compound; symmetry; system; functional; theoretical band gap [eV]
InLaO; P4/nmm; -; HISS+SOC; 0.00
SnSbTe3; P21/m; sheet, 1 layer; HSE06; 0.00